First-principles data

harmonic transition-state theory on optB88-vdW//rev-vdW-DF2 predicts that the reaction MoO(EtCp)* → MoO* + (EtCp)* on Mo(110) (remark: the same calculation in rev-vdW-DF2 missed its lab check on barriers; the saddle has no imaginary mode on a rigid slab) has a log10 of the forward rate constant in s⁻¹ (200 °C) of 3.4, a log10 of the forward rate constant in s⁻¹ (300 °C) of 4.9, a log10 of the forward rate constant in s⁻¹ (400 °C) of 6.0 and a log10 of the backward rate constant in s⁻¹ (300 °C, per site at unit coverages) of 8.9.
harmonic transition-state theory on r2SCAN+rVV10//rev-vdW-DF2 gives the elementary step CHCHCHCHC* + O* → CCHCHCHC* + OH* on Ru(10-15) (remark: the same calculation in rev-vdW-DF2 missed its lab check on barriers) a log10 of the forward rate constant in s⁻¹ (200 °C, per site at unit coverages) of -3.2, a log10 of the forward rate constant in s⁻¹ (300 °C, per site at unit coverages) of -0.3, a log10 of the forward rate constant in s⁻¹ (400 °C, per site at unit coverages) of 1.6 and a log10 of the backward rate constant in s⁻¹ (300 °C, per site at unit coverages) of -3.2.